Sc-Ta co-doped m-HfO2 (P21/c), 12.5 cat% Sc and 12.5 cat% Ta, no applied stress, one SQS realization with cell contents Hf24Sc4Ta4O64 | HSE06 | direction-averaged clamped-strain static permittivity 17.9 | lowest principal static κ at fixed strain 14.9 | median principal value of the static relative permittivity tensor, constant strain 18.5 | maximum principal value of the clamped static dielectric tensor (constant strain) 20.5